{"formula": "layered hexagonal (held flat) GaN with Lu on 16.7% of the cation sites", "case": "clamped to the wurtzite phase's (0001) plane at +3% biaxial strain, one quasi-random Ga40Lu8N48 cell", "xc": "PBEsol", "remark": "not checked against measurements", "unit-cell edge length a [Å]": 3.367, "unit-cell parameter c [Å]": 4.772}